DFT results

When InAlSb2 (Cm) ((010) biaxial strain, ε = -1.5%) is calculated with GGA-PBEsol, the lattice constant a is 16.38 Å, the lattice constant b is 4.525 Å, the lattice constant c is 10.51 Å, the density is 5.123 g/cm³, the mean distance to the nearest neighbour is 2.686 Å and the shortest distance from Al to its first shell of neighbours is 2.627 Å.
We ran GGA-PBEsol on Fe2Ni (C2/m) and found that its lattice constant a is 12.93 Å, its lattice constant b is 2.447 Å, its lattice constant c is 4.339 Å, its density is 8.688 g/cm³, its mean distance to the nearest neighbour is 2.447 Å and its β of the conventional cell is 108.4 °.
We ran PBE+U on K5CoO4 (Pmn21) and found that its lattice constant a is 8.279 Å, its lattice constant b is 7.065 Å and its lattice constant c is 6.848 Å.
When NbNiSi (F-43m) ((111) biaxial strain, ε = -2.25%) is calculated with DFT-LDA, the lattice constant a is 5.530 Å, the density is 7.069 g/cm³, the mean distance to the nearest neighbour is 2.372 Å, the shortest distance from Si to its first shell of neighbours is 2.365 Å, the longest distance from Si to its first shell of neighbours is 2.480 Å and the strain normal to the (111) plane is 2.368 %.
We ran GGA-PBE on WMoO6 (Cmm2) (ε_[010] = +1%, uniaxial) and found that its lattice constant a is 10.80 Å, its lattice constant b is 10.93 Å, its lattice constant c is 3.917 Å, its density is 5.396 g/cm³, its mean distance to the nearest neighbour is 1.786 Å and its shortest distance from Mo to its first shell of neighbours is 1.742 Å.
When WSiC2 (P63mc) (ε_[11-20] = +1.5%, uniaxial) is calculated with GGA-PBE, the lattice constant a is 3.112 Å, the lattice constant c is 11.23 Å, the density is 8.243 g/cm³, the mean distance to the nearest neighbour is 1.943 Å, the shortest distance from W to its first shell of neighbours is 2.037 Å and the longest distance from W to its first shell of neighbours is 2.135 Å.
We ran PBE+D3(BJ) on NbPt3S6Se2 (P2/m) (at 6 GPa) and found that its lattice constant a is 4.869 Å, its lattice constant b is 3.515 Å, its lattice constant c is 11.93 Å, its density is 8.366 g/cm³, its mean distance to the nearest neighbour is 2.412 Å and its shortest distance from Pt to its first shell of neighbours is 2.367 Å.
When MgCdHF3 (Cmcm) ((001) biaxial strain, ε = +1%) is calculated with GGA-PBEsol, the lattice constant a is 6.996 Å, the lattice constant b is 6.546 Å, the lattice constant c is 6.589 Å, the density is 4.286 g/cm³, the mean distance to the nearest neighbour is 1.910 Å and the shortest distance from H to its first shell of neighbours is 1.788 Å.
We ran r2SCAN meta-GGA on Ge3Si3N8 (Cc) and found that its lattice constant a is 7.988 Å, its lattice constant b is 13.81 Å, its lattice constant c is 5.776 Å, its density is 4.318 g/cm³, its mean distance to the nearest neighbour is 1.750 Å and its β of the conventional cell is 90.10 °.
We ran GGA-PBE on Mg2HoCoCu8 (P63/mmc) and found that its lattice constant a is 4.977 Å and its lattice constant c is 16.24 Å.
When EuMn6Fe6B6 (R-3m) is calculated with PBE+U, the lattice constant a is 9.634 Å and the lattice constant c is 7.649 Å.
We ran GGA-PBEsol on MgZnO2 (Pmm2) and found that its lattice constant a is 3.233 Å, its lattice constant b is 9.659 Å, its lattice constant c is 4.562 Å, its density is 4.255 g/cm³, its mean distance to the nearest neighbour is 1.971 Å and its shortest distance from Zn to another atom is 1.970 Å.
We ran PBE+U on K4MnAuO5 (Cmcm) and found that its lattice constant a is 10.44 Å, its lattice constant b is 6.857 Å and its lattice constant c is 10.58 Å.
When VMo3Ge4Si4 (Imm2) (+2.4% biaxial strain in the (001) plane) is calculated with GGA-PBE, the lattice constant a is 4.722 Å, the lattice constant b is 9.445 Å, the lattice constant c is 8.007 Å, the density is 6.897 g/cm³, the mean distance to the nearest neighbour is 2.625 Å and the shortest distance from Si to its first shell of neighbours is 2.586 Å.
We ran r2SCAN meta-GGA on calcite-type SrCO3 (ε_[1-100] = -1.5%, uniaxial) and found that its lattice constant a is 5.170 Å, its lattice constant c is 18.51 Å, its density is 3.397 g/cm³, its mean distance to the nearest neighbour is 1.536 Å, its shortest distance from C to its first shell of neighbours is 1.292 Å and its longest distance from C to its first shell of neighbours is 1.292 Å. When unstrained SrCO3 (strontianite, Pnma) is measured, the density is 3.78 g/cm³.
When CoNi3 (P63/mmc) is calculated with r2SCAN meta-GGA, the lattice constant a is 4.922 Å, the lattice constant c is 4.041 Å, the density is 9.207 g/cm³ and the mean distance to the nearest neighbour is 2.458 Å.